{"formula": "interstitial H near the interface of amorphous SiO2 on amorphous InGaZnO4", "case": "4.0 Å into the amorphous InGaZnO4 from interface 2, bonded to 1 O at charge +1, bonded to 1 Ga at charge -1", "xc": "HISS", "remark": "one site in one model; shallow levels aren't counted; its depth differs with its charge", "most stable charge state over the full EF range of the a-InGaZnO4 bandgap [e]": 1}
{"formula": "oxygen-vacancy–chlorine complex near the interface of an amorphous Al2O3 film on amorphous InGaZnO4", "case": "a-InGaZnO4 side of interface 2, d = 0.7 Å", "xc": "HISS", "remark": "one site in one model; shallow levels aren't counted", "most stable charge state over the full EF range of the a-InGaZnO4 bandgap [e]": 1}